DFT results

Within TASK, missing O atom near the interface of amorphous ZrO2 with amorphous Al2O3 (site in the amorphous ZrO2 film, 0.6 Å off interface 2, bonds to 1 aluminum and 3 zirconium) (remark: one site in one model; shallow levels aren't counted; a nearby site is lower; a lower state of another sort isn't counted; a lower structure may be missing) is found to have a stable charge state q at E_F = E_V (amorphous ZrO2) of 2 e and a stable charge state with the Fermi level at the conduction band minimum of a-ZrO2 of 0.00 e.

Within r²SCAN, missing O atom near the interface of amorphous ZrO2 with amorphous SiO2 (2.7 Å deep in the a-ZrO2 layer measured from interface 1, bonded to 3 Zr) (remark: one site in one model; shallow levels aren't counted; includes a wider rearrangement of the stack; a lower structure may be missing) is found to have a stable charge state q at E_F = E_V (amorphous ZrO2) of 2 e and a stable charge state with the Fermi level at the conduction band minimum of a-ZrO2 of 0.00 e.